Calculated properties

PBE0-D3(BJ)//ωB97X-D3(BJ) predicts that the gas-phase dissociation SiMe3(StBu) → SiMe2(StBu) + CH3 (remark: not checked against measurements) has a bond dissociation energy at 0 K of 3.64 eV.
PBE0-D3(BJ)//ωB97X-D3(BJ) gives AlH2⁻ formation from gaseous AlH2(NH3) by electron-induced dipolar dissociation with loss of NH3⁺ (remark: not checked against measurements) a thermochemical threshold energy at 0 K of 10.03 eV.
r2SCAN+rVV10//rev-vdW-DF2 predicts that the reaction Ni(cyclo[CCHCHCHCH])* → Ni* + cyclo[CCHCHCHCH]* on Al/Ni-terminated NiAl(110) (remark: this method puts whole depositions too far uphill) has a reaction energy (each species adsorbed separately) of 0.72 eV.
r2SCAN with HSE06 band edges gives P substituting for O in monoclinic zirconia (on the 4e site with 3 Zr + 1 O neighbours at a mean 2.21 Å) (remark: this method missed its lab check on levels) a zero phonon line (hole capture at charge -1) of 3.17 eV, a relaxation energy (hole capture at charge -1) of 0.91 eV, a mean phonon energy (hole capture at charge -1) of 57 meV, a lower bound on the Huang Rhys factor (hole capture at charge -1) of 15.9, a classical barrier to nonradiative capture (hole capture at charge -1) of 1.40 eV and an emission width at 300 K (hole capture at charge -1) of 0.60 eV.